HSE predicts that CaAl₂Ge₂O₈ (P3̄, No. 147) (remark: doubtful: it includes the strain energy of another functional's geometry) has a heat of formation of -2.59 eV atom⁻¹.